[optB88-vdW] monoclinic Ag2Cu3Al2 [C2/m], -3% [001] uniaxial strain, lateral dimensions fixed: density of states within about 0.2 eV of the Fermi level = 0.260 states/eV per atom
[HSE12] hexagonal MnGa2Al6 [P-62m] (remark: doubtful): density of states within about 0.2 eV of the Fermi level = 0.205 states/eV per atom
[r2SCAN] Ge2Sn3 [Imma]: density of states within about 0.2 eV of the Fermi level = 0.071 states/eV per atom, shear modulus (Hill average) = 30.48 GPa, Young's modulus (Hill average) = 76.27 GPa, Poisson's ratio (Hill average) = 0.251, Vickers hardness (empirical estimate) = 4.603 GPa, longitudinal speed of sound in a polycrystal = 4.074 km/s
[LDA] tetragonal SrMnIrP2 [I-4m2]: density of states within about 0.2 eV of the Fermi level = 0.523 states/eV per atom
[r2SCAN] rutile IrO2, under uniaxial strain of -3% in the [001] direction: density of states within about 0.2 eV of the Fermi level = 0.476 states/eV per atom, Drude plasma energy (mean over directions) = 3.941 eV, Drude plasma energy (in the basal plane) = 4.338 eV, Drude plasma energy (along c) = 2.992 eV, resistivity times mean free path, ρλ (mean over directions) = 11.87 10⁻¹⁶ Ω m², resistivity times mean free path, ρλ (in the basal plane) = 10.24 10⁻¹⁶ Ω m²
[HSE06] tetragonal YRu2Ga2B [P4/mmm]: density of states within about 0.2 eV of the Fermi level = 0.232 states/eV per atom
[MS-B86bl] B2 PdCu, under 4 GPa: density of states within about 0.2 eV of the Fermi level = 1.001 states/eV per atom, mean Fermi velocity = 3.150 10⁵ m/s
[TASK] TiIrHgAl [F-43m]: density of states within about 0.2 eV of the Fermi level = 0.472 states/eV per atom, mean Fermi velocity = 2.838 10⁵ m/s
[MS0] tetragonal TiWCu [I4mm]: density of states within about 0.2 eV of the Fermi level = 0.819 states/eV per atom, mean Fermi velocity = 3.344 10⁵ m/s
[LDA] hexagonal NbRuGe [P-6m2]: density of states within about 0.2 eV of the Fermi level = 0.489 states/eV per atom, mean Fermi velocity = 5.778 10⁵ m/s
[r2SCAN+rVV10] orthorhombic Ti2IrCo5 [Amm2]: density of states within about 0.2 eV of the Fermi level = 1.027 states/eV per atom
[SCAN] Ta2WMoC4 [P3m1]: density of states within about 0.2 eV of the Fermi level = 0.584 states/eV per atom
[HISS] VPd3 [Pm-3m] (remark: not the ground state): density of states within about 0.2 eV of the Fermi level = 0.463 states/eV per atom, spin polarisation near the Fermi level = -52.76 %, largest spin moment on one atom = 2.583 μB
[GAM] Sc3AgGa2 [P4/mmm]: density of states within about 0.2 eV of the Fermi level = 0.704 states/eV per atom
[r2SCAN+SOC] orthorhombic TiWGe4 [F222]: density of states within about 0.2 eV of the Fermi level = 0.350 states/eV per atom
[r2SCAN] Ti3Cu3SiGe2 [P-62m]: density of states within about 0.2 eV of the Fermi level = 0.730 states/eV per atom
[PBEsol] tetragonal HfAgZn [P4/nmm]: density of states within about 0.2 eV of the Fermi level = 0.509 states/eV per atom, shear modulus (Hill average) = 43.11 GPa, Young's modulus (Hill average) = 115.2 GPa, elastic constant C11 = 157.9 GPa, elastic constant C12 = 79.89 GPa, elastic constant C13 = 110.3 GPa
[optB86b-vdW] orthorhombic Si2CGe [Pmm2]: density of states within about 0.2 eV of the Fermi level = 0.109 states/eV per atom
[HSE06] tetragonal NbNiCu [I4mm] (remark: doubtful: the k-mesh, or the interpolation on it, may be too coarse): density of states within about 0.2 eV of the Fermi level = 0.153 states/eV per atom, mean Fermi velocity = 2.917 10⁵ m/s
[v2-sregTM] GeSi6C [P3m1], on the lattice of SnSi6C: density of states within about 0.2 eV of the Fermi level = 0.075 states/eV per atom
[PBEsol] tetragonal Ru2GeAl [P4/mmm]: density of states within about 0.2 eV of the Fermi level = 0.491 states/eV per atom, mean Fermi velocity = 4.836 10⁵ m/s, shear modulus (Hill average) = 99.65 GPa, Young's modulus (Hill average) = 261.3 GPa, elastic constant C11 = 402.1 GPa, elastic constant C12 = 151.2 GPa
[r2SCAN+rVV10] MoNi6Zn [P4/mmm], on the lattice of MoPd6Zn (remark: doubtful: the average over energy may be far from the value at the Fermi level itself, and can even change the other way): density of states within about 0.2 eV of the Fermi level = 0.641 states/eV per atom
[vdW-DF] tetragonal LaIr2B2C [I4/mmm]: density of states within about 0.2 eV of the Fermi level = 0.407 states/eV per atom
[LDA] rhombohedral In4NPAs2 [R3m], under uniaxial strain of +1% in the [1-100] direction: density of states within about 0.2 eV of the Fermi level = 0.096 states/eV per atom, energy relative to the unstrained cell = 0.525 meV/atom, uniaxial stress, positive in tension = 0.720 GPa